r2SCAN run on Fe₂Ni₇ in P-31m finished: shear modulus = 90 GPa, Young's modulus = 236 GPa
r2SCAN run on Mn₂O₈V₃ in P6₃mc finished: shear modulus = 52 GPa, Young's modulus = 139 GPa
r2SCAN run on FeB-type NiY finished: shear modulus = 24 GPa, Young's modulus = 65 GPa
r2SCAN run on antiperovskite Ca₃NTl finished: shear modulus = 38 GPa, Young's modulus = 92 GPa
r2SCAN run on tetragonal O₇Ru₂Sr₃ finished: shear modulus = 81 GPa, Young's modulus = 206 GPa
r2SCAN run on O₁₂YZr₅ in P1 finished: shear modulus = 83 GPa, Young's modulus = 218 GPa
r²SCAN+U run on AlLiNi₃O₅ in Cm finished: shear modulus = 112 GPa, Young's modulus = 281 GPa
r²SCAN+U run on BCo₃O₇P in Cm finished: shear modulus = 46 GPa, Young's modulus = 121 GPa
r²SCAN+rVV10 run on AlKTe₂ in I4/mcm finished: shear modulus = 16 GPa, Young's modulus = 39.2 GPa
r2SCAN run on Ba₄Cl₆O in P6₃mc finished: shear modulus = 12 GPa, Young's modulus = 33 GPa
r2SCAN run on KFe2GeN in Cmcm finished: shear modulus = 46 GPa, Young's modulus = 112 GPa
r2SCAN run on NdTh in R-3m finished: shear modulus = 25 GPa, Young's modulus = 64 GPa
r2SCAN run on Al₂Co₃Fe in P4/mmm finished: shear modulus = 125 GPa, Young's modulus = 307 GPa
r2SCAN run on B₄NbTi₂ in Imm2 finished: shear modulus = 224 GPa, Young's modulus = 518 GPa
r2SCAN run on Al₂Ca₄O₁₁Si₂ in C2 finished: shear modulus = 89 GPa, Young's modulus = 223 GPa
r2SCAN run on CMo in F-43m finished: shear modulus = 41 GPa, Young's modulus = 115 GPa